DFT results

| Formula | Space group | Theory | Remark | net magnetic moment μ [μB/atom] |
|---|---|---|---|---|
| PbGe3O8 | P-3m1 | r²SCAN+rVV10 | - | 0.00 |
| SrCuZnGaS4 | P31 | HSEsol | - | 0.00 |
| La4Bi2Te3 | #164 | r²SCAN+D4 | - | 0.00 |
| sodium ferrate (Na2FeO4) | #227 | r²SCAN+U | - | 0.00 |
| Be2Ga5P5Se2 | Pmn21 | HSE06 hybrid DFT | - | 0.00 |
| HfSb | #194 | r²SCAN+rVV10 | - | 0.00 |
| Ba3Ta3O10 | #63 | r2SCAN meta-GGA | - | 0.00 |
| Li2H4TeO6 | #12 | r²SCAN+rVV10 | - | 0.00 |
| MgNiGa | #129 | DFT (PBEsol) | - | 0.00 |
| Mn3CdB | #221 | r2SCAN meta-GGA | - | 2.00 |
| Zr3Ta2N4 | P63/mmc | r2SCAN meta-GGA | - | 0.00 |
| calcium orthovanadate (Ca3V2O8) | #167 | r2SCAN meta-GGA | - | 0.00 |
| Be2GaPN4 | #7 | r2SCAN meta-GGA | - | 0.00 |
| thallium gallium telluride (TlGaTe2) | #122 | r²SCAN+rVV10 | - | 0.00 |
| Sc11Hg4B20 | P-3m1 | r2SCAN meta-GGA | - | 0.00 |
| Ag2CdSnS4 | #6 | r²SCAN+rVV10 | - | 0.00 |
| lanthanum oxyiodide (LaOI) | #166 | r2SCAN meta-GGA | - | 0.00 |
| Li3Lu3Pd4Te14 | #156 | r²SCAN+rVV10 | - | 0.00 |
| TiVO3 | #161 | HSE06 hybrid DFT | - | 0.00 |
| 2H-YCuO2 | - | r²SCAN+U | - | 0.00 |
| Cu2HgSnTe3S | #8 | r²SCAN+rVV10 | - | 0.00 |
| V3O6(AsO4) | #115 | r²SCAN+rVV10 | - | 0.00 |
| Zr2Si3Se | #63 | r2SCAN meta-GGA | - | 0.00 |
| Na5O2(OH) | #36 | r²SCAN+rVV10 | - | 0.00 |
| CoPd2 | #164 | r2SCAN meta-GGA | - | 0.91 |
| tricopper antimonide (Cu3Sb) | #194 | r²SCAN+rVV10 | - | 0.00 |
| Y4RhSe3 | Cmmm | r2SCAN meta-GGA | - | 0.00 |
| Ti8Os4Ir8Ge3Si5 | #160 | r2SCAN meta-GGA | - | 0.00 |
| TaVSi | P-62m | r2SCAN meta-GGA | - | 0.42 |
| Ba4CaGe2Bi | #140 | r2SCAN meta-GGA | the magnetic order is undecided | 0.12 |
| trigonal barium disilicide | - | r2SCAN meta-GGA | - | 0.00 |
| MgAlSbTe | P3m1 | r²SCAN+rVV10 | - | 0.00 |